DFT results

Task: estimate the r2SCAN+SOC result for Zr4MoGa3 [I4/mcm, #140].
Answer: density of states within about 0.4 eV of the Fermi level 0.866 states/eV per atom

Task: estimate the HSE12s result for the (110) surface of CoNi2Cu [P4/mmm] (3.5 Å film).
Answer: theoretical band gap 0.00 eV

Task: estimate the HSE12s result for the (11-20) surface of MgIr2Zn6 [R-3m] (14.6 Å film).
Answer: density of states within about 0.2 eV of the Fermi level 0.257 states/eV per atom

Q: What does SevenNet-l3i5 (machine-learned potential) give for Ba2CaCu2ZnO6 [P4/mmm, #123]?
A: The energy of formation is -1.77 eV per atom.

Q: What does BEEF-vdW give for the (110) ScZrRuCo surface [F-43m, #216] (11.2 Å thin film)?
A: The density of states within about 0.2 eV of the Fermi level is 0.778 states/eV per atom.

Task: estimate the PET-OMat-S (machine-learned potential) result for CaMgGa2Al [I-4m2, #119] (remark: without LO-TO splitting).
Answer: top optical phonon 275 cm⁻¹

Task: estimate the hybrid DFT (HSE06) result for the (100) ordered InP0.25As0.5Sb0.25 surface [I-42m, #121] (9.2 Å thin film) (remark: doubtful: it includes the strain energy of another functional's geometry).
Answer: surface energy 0.98 J/m²

Task: estimate the r2SCAN+SOC result for the (11-20) Pt3CuAl6 surface [P3m1, #156] (6.3 Å thin film) (remark: doubtful: it includes the strain energy of another functional's geometry).
Answer: surface energy 1.50 J/m²

Task: estimate the DFT (PBEsol) result for ZrMo2SiC4 [P3m1].
Answer: volume 12.7 Å³ per atom

Task: estimate the DFT (r2SCAN) result for Hf_Ni in NiAl2O4 [I4_1/amd, #141] (1 out of 4) (remark: doubtful: the cells may be in different spin or electronic states, so their differences needn't come from the stated change).
Answer: substitution energy -4.13 eV

Q: What does GAM give for S_O (next to 2 Ir and 1 Mg) in MgIrO4 [Pnc2, #30] (1 out of 16)?
A: The density of states within about 0.4 eV of the Fermi level is 0.675 states/eV per atom.

Q: What does HISS give for Ni_N in pyrite-type GeN2 (1 out of 16)?
A: The theoretical widest gap near the Fermi level is 2.430 eV, the theoretical gap between filled and empty levels is 2.430 eV, the net spin moment of the cell is 1 μB and the largest spin moment on one atom is 0.552 μB.